DFT results

Ta4NbMo5 (P4/mmm), (101) surface, 9.4 Å film
functional: optB88-vdW
remark: doubtful: it includes the strain energy of another functional's geometry
surface energy σ: 3.36 J m⁻²

WMoS3Se (Imm2), neutral Mo vacancy (site 2 of 2), 24-atom cell, from the pure elements
functional: DFT (PBEsol)
remark: doubtful: it includes the strain energy of another functional's geometry
formation energy: 7.08 eV

Hg3CdSeSTe2 (#6)
functional: AM05
remark: doubtful: it includes the strain energy of another functional's geometry
E_mix (ref. Hg3CdSe2Te2 and Hg3CdS2Te2, both R3m): -0.355 meV atom⁻¹

(0001)-oriented Mg3YCu3 surface (#176), 10.9 Å film
functional: DFT (r2SCAN)
density of electronic states g(E) within roughly 0.2 eV on either side of the Fermi level: 0.506 states/eV per atom